DFT results

Q: What does r²SCAN+rVV10 give for HoNiSb(100) [F-43m] covered by SrNb4O6(001) [P4/mmm] (remark: this method failed a lab check: work of separation)?
A: The ideal work of separation (W_sep) is 1.34 J/m^2.

Q: What does r2SCAN give for B_Si at the TiN(111)/Si(111) interface (1.95×10¹⁴ per cm²) (remark: a lone dopant may differ; an idealized interface; this method failed its lab check)?
A: The electron Schottky barrier height is 0.34 eV and the Φ_Bp is 0.44 eV.

Task: estimate the r²SCAN+rVV10 result for GaAs(110) [F-43m] covered by CdTe(110) [F-43m].
Answer: ideal work of adhesion 0.40 J/m^2, closest approach of atoms across the junction 2.54 Å and interface dipole barrier -0.17 eV

Task: estimate the r²SCAN+rVV10 with HSE06 band edges result for Ta2Ni(211) [I4/mcm] on Cs2S3(110) [Cmc21] (remark: this method failed a lab check: a barrier's change between two metals on one substrate).
Answer: electron injection barrier 1.82 eV and hole injection barrier 0.60 eV